Simulation summary

Compound & Symmetry & System & Theory & Result \\
\hline
CaCdPH & No. 186 & - & MS0 & calculated E$_g$ (direct) 1.999 eV \\
BaCaPb & Pnma & at 3 GPa & HSE06 hybrid DFT & calculated E$_g$ (direct) 0.638 eV \\
Ga$_3$AlTeSe$_3$ & No. 156 & under 2 GPa pressure & HSE06+D3 & calculated E$_g$ (direct) 1.461 eV; m$_h$* (harmonic average over directions) 0.292 mₑ \\
Cd$_7$HgSeTe$_7$ & No. 25 & - & HSE06 hybrid DFT & calculated E$_g$ (direct) 1.097 eV \\
ScGe$_2$InTe$_5$ & No. 156 & fixed ScGe$_2$BiTe$_5$ cell & MS2 & calculated E$_g$ (direct) 0.785 eV \\
CsH5P2O8 & P-1 & +1.5% biaxial strain in the (100) plane & HSE06 hybrid DFT & calculated E$_g$ (direct) 7.656 eV \\
Bi$_2$Sb$_4$SeTe$_8$ & No. 156 & +6.75% [1$\bar{1}$00]/[11$\bar{2}$0] shear strain & AK13 & calculated E$_g$ (direct) 0.319 eV \\
PbPdSe$_2$O$_6$ & No. 15 & - & HSE06 hybrid DFT & calculated E$_g$ (direct) 3.554 eV; m$_h$* (harmonic average over directions) 1.367 mₑ \\
Be$_3$Zn$_3$S$_4$Te$_2$ & No. 156 & (0001) biaxial strain, ε = -1.5% & HLE17 & calculated E$_g$ (direct) 2.188 eV \\
Ba$_2$MgSe$_2$F$_2$ & No. 115 & - & DFT-LDA & calculated E$_g$ (direct) 2.417 eV \\
Rh$_4$As$_4$Te$_3$Se & No. 146 & - & DFT (PBEsol) & calculated E$_g$ (direct) 0.957 eV \\
HfTiS$_3$Se & No. 6 & (100) biaxial strain, ε = +1.5% & OFR2 & calculated E$_g$ (direct) 0.492 eV \\